Calculated properties

- amorphous phase of InGaZnO4 (3 K/ps quench), Ga atom (bonded to 4 O; 2.40 Å from the defect) at interstitial H (charge +1; as a hydroxyl; nearest metals Zn at 2.3 Å, Ga at 2.4 Å, In at 2.5 Å, In at 2.8 Å and Zn at 3.0 Å): LAK on r²SCAN geometries (remark: such values missed their lab check; a learned potential made the glass; includes a lasting rearrangement of the glass) ⁷¹Ga quadrupole coupling constant (C_Q) -20.7 MHz